Computed values

We ran rev-vdW-DF2 on monoclinic YSc3Al4Pb4 [No. 8] and found that its electronic DOS in a window of about ±0.4 eV centered on the Fermi energy is 0.451 states/eV per atom.